Simulation summary

Sr2TiOsO6 (space group Fm-3m), neutral missing Sr atom, 40-atom supercell by r2SCAN → near-Fermi-level density of states (DOS, window half-width ≈ 0.4 eV) 0.484 states/eV per atom
Rh2NiZn4 (space group I4/mmm), Ga-for-Zn substitution, 1/16 substitution by HSE06 → near-Fermi-level density of states (DOS, window half-width ≈ 0.4 eV) 0.152 states/eV per atom
CrPd14Ga (space group P4/mmm), neutral missing Pd atom (site 1 of 5), 32-atom supercell by HSE12 → near-Fermi-level density of states (DOS, window half-width ≈ 0.4 eV) 0.407 states/eV per atom, spin polarization P close to the Fermi level 43.19 %, maximum spin magnetic moment on a single atom 3.740 μ_B
NbRuPt2 (space group P4/mmm) by r2SCAN → near-Fermi-level density of states (DOS, window half-width ≈ 0.4 eV) 0.556 states/eV per atom
YbCu2 (space group P63/mmc), Pd substituting for Cu (site 1 of 2), 1 in 24 by PBEsol (remark: doubtful: the average over energy may be far from the value at the Fermi level itself, and can even change the other way) → near-Fermi-level density of states (DOS, window half-width ≈ 0.4 eV) 2.856 states/eV per atom
MgSc2Sn2 (space group P4/mbm), neutral missing Mg atom, 30-atom supercell by PBEsol → near-Fermi-level density of states (DOS, window half-width ≈ 0.4 eV) 0.617 states/eV per atom
TaNb14Mo (space group P4/mmm), neutral missing Nb atom (site 2 of 5), 32-atom supercell by HSE06 → near-Fermi-level density of states (DOS, window half-width ≈ 0.4 eV) 1.035 states/eV per atom
BaSrFe4Se8 (space group P4/m) by LAK (remark: not the ground state) → near-Fermi-level density of states (DOS, window half-width ≈ 0.4 eV) 0.551 states/eV per atom, spin polarization P close to the Fermi level 36.25 %, maximum spin magnetic moment on a single atom 2.891 μ_B
TaW3S6Se2 (space group Pmm2), As-for-Se substitution, 1/4 substitution by r2SCAN+D3(BJ) → near-Fermi-level density of states (DOS, window half-width ≈ 0.4 eV) 0.247 states/eV per atom
Hf4Ni3P8 (space group P-4m2) by HSE06 → near-Fermi-level density of states (DOS, window half-width ≈ 0.4 eV) 0.241 states/eV per atom, Hill shear modulus 83.82 GPa, VRH Young's modulus 215.3 GPa, stiffness matrix element C11 267.3 GPa, stiffness matrix element C12 101.1 GPa, stiffness matrix element C13 131.1 GPa
Mg2InN (space group R-3m), neutral Mg on the In site, 28-atom supercell by PBEsol → near-Fermi-level density of states (DOS, window half-width ≈ 0.4 eV) 0.253 states/eV per atom
Ti3IrO(110) surface (space group Cmcm), 8.6-Å-thick slab by PBEsol → near-Fermi-level density of states (DOS, window half-width ≈ 0.4 eV) 0.820 states/eV per atom
Ba2Pt6GaAs (space group R-3m), neutral Ga interstitial, 30-atom cell by r2SCAN → near-Fermi-level density of states (DOS, window half-width ≈ 0.4 eV) 0.347 states/eV per atom
Sc2Ru4GaAl (space group P4/mmm) by HSE06 → near-Fermi-level density of states (DOS, window half-width ≈ 0.4 eV) 0.718 states/eV per atom
Fe4Co2Pt5Ni5 (space group Amm2), neutral Co on the Pt site (next to 4 Fe, 4 Ni and 4 Pt), 32-atom supercell by r2SCAN+rVV10 → near-Fermi-level density of states (DOS, window half-width ≈ 0.4 eV) 0.545 states/eV per atom, spin polarization P close to the Fermi level -41.98 %, total spin magnetic moment of the cell 44.92 μ_B, maximum spin magnetic moment on a single atom 3.310 μ_B
Ca9Bi3N2 (space group P-3m1), neutral N vacancy, 28-atom cell by BLYP → near-Fermi-level density of states (DOS, window half-width ≈ 0.4 eV) 0.544 states/eV per atom
MoN (space group P3m1), In-for-Mo substitution, 1/18 substitution by PBEsol → near-Fermi-level density of states (DOS, window half-width ≈ 0.4 eV) 0.535 states/eV per atom
Nb2PtNi (space group P4/mmm), Pd-for-Ni substitution, 1/8 substitution by optPBE-vdW → near-Fermi-level density of states (DOS, window half-width ≈ 0.4 eV) 0.750 states/eV per atom
Mg5IrPd4 (space group P4/mmm) by PBEsol → near-Fermi-level density of states (DOS, window half-width ≈ 0.4 eV) 0.324 states/eV per atom
L12 CrPt3 (space group Pm-3m), Bi substituting for Pt, 1 in 24 by WC → near-Fermi-level density of states (DOS, window half-width ≈ 0.4 eV) 1.036 states/eV per atom, spin polarization P close to the Fermi level 64.75 %, maximum spin magnetic moment on a single atom 2.901 μ_B
LaIr2GeP (space group Cmme), Si-for-Ge substitution, 1/6 substitution by optB86b-vdW → near-Fermi-level density of states (DOS, window half-width ≈ 0.4 eV) 0.557 states/eV per atom
SrPtAl3 (space group Fmm2) by LDA → near-Fermi-level density of states (DOS, window half-width ≈ 0.4 eV) 0.476 states/eV per atom
RuSn2 (space group I4/mcm), Zn-for-Sn substitution, 1/16 substitution by HSE06 → near-Fermi-level density of states (DOS, window half-width ≈ 0.4 eV) 0.445 states/eV per atom
Ag5Te2S (space group C2/c) by OFR2 → near-Fermi-level density of states (DOS, window half-width ≈ 0.4 eV) 0.403 states/eV per atom
Zr6FeSb2 (space group P31m), Hf-for-Zr substitution (14-fold site), 1/18 substitution by HSE06 → near-Fermi-level density of states (DOS, window half-width ≈ 0.4 eV) 0.668 states/eV per atom
Ta3NbW2Ru2 (space group Pmm2) by PBEsol → near-Fermi-level density of states (DOS, window half-width ≈ 0.4 eV) 0.565 states/eV per atom
HfTi3Cr2Si4 (space group Amm2) by PBEsol → near-Fermi-level density of states (DOS, window half-width ≈ 0.4 eV) 0.597 states/eV per atom, ω_max(Γ) of the simulation cell 500.6 cm⁻¹
Sn3Si2C (space group Cm) by LDA → near-Fermi-level density of states (DOS, window half-width ≈ 0.4 eV) 0.420 states/eV per atom
Ba2TaO4 (space group I4/mmm), neutral missing Ta atom, 35-atom supercell by PBEsol → near-Fermi-level density of states (DOS, window half-width ≈ 0.4 eV) 0.000 states/eV per atom
C15 NbCo2 (space group Fd-3m), Ti-for-Co substitution, 1/16 substitution by BEEF-vdW (remark: doubtful: the average over energy may be far from the value at the Fermi level itself, and can even change the other way) → near-Fermi-level density of states (DOS, window half-width ≈ 0.4 eV) 1.541 states/eV per atom
Hf2Fe12P7 (space group P-6), Zr-for-Hf substitution (18-fold site), 1/4 substitution by r2SCAN (remark: doubtful) → near-Fermi-level density of states (DOS, window half-width ≈ 0.4 eV) 0.540 states/eV per atom, spin polarization P close to the Fermi level -28.33 %, total spin magnetic moment of the cell 0.168 μ_B, maximum spin magnetic moment on a single atom 2.055 μ_B
Ba3Mg2Zn (space group P4/mmm), Cd-for-Zn substitution, 1/4 substitution by r2SCAN+D3(BJ)-ATM → near-Fermi-level density of states (DOS, window half-width ≈ 0.4 eV) 0.872 states/eV per atom